[r2SCAN+rVV10] Ba2HfO4 in I4/mmm: net magnetic moment = 0.0 μB per atom
[DFT (r2SCAN)] Rb2InCrI6 in P-1: density = 4.39 g/cm³, energy above competing phases = 38 meV/atom, cohesive energy = 2.53 eV/atom
[DFT-PBEsol] beta-Ge3N4 in P63/m, hexagonal: net magnetic moment = 0.0 μB per atom
[DFT (r2SCAN)] NaTaN2 in R-3m, rhombohedral: electronic permittivity = 7.78
[hybrid DFT (HSE06)] CuAt in F-43m: theoretical least direct gap = 1.35 eV
[hybrid DFT (HSE06)] NiFeP2S2 in P21/c: theoretical band gap = 0.1 eV
[DFT-PBEsol] Er4HgSn4Se11 in C2/m: density = 7.05 g/cm³
[DFT (r2SCAN)] ScI3 in R-3, rhombohedral, spin polarization neglected: volume = 41 Å³ per atom